LiTaRuSi (F-43m), (110) surface, 19.1 Å film | DFT-PBEsol | surface energy 2.4 J/m²
MgHg4Te5 (R3m), (010) surface, 9.2 Å film | optPBE-vdW (remark: doubtful: it includes the strain energy of another functional's geometry) | surface energy 0.2 J/m²
VIrGa(10-10) surface (No. 189), 18.6 Å slab | DFT-HSE06 (remark: doubtful: it includes the strain energy of another functional's geometry) | surface energy 2.7 J/m²
Na2CuF4 (P21/c), (010) surface, 9.2 Å film | DFT-r2SCAN | surface energy 0.6 J/m²